Calculated properties

According to LAK on r²SCAN geometries, an O atom (bonded to 2 In and 2 Zn; 3.28 Å from the defect) at an O vacancy holding one H (charge +1; as H on metal; the missing O was bonded to 1 In and 3 Zn; nearest metals Zn at 1.9 Å, Zn at 2.0 Å, In at 2.0 Å, Zn at 2.8 Å and Zn at 3.3 Å) in amorphous InGaZnO4 (remark: such values missed their lab check; a learned potential made the glass; includes a lasting rearrangement of the glass) has a nuclear quadrupole coupling constant C_Q of ¹⁷O of 2.26 MHz.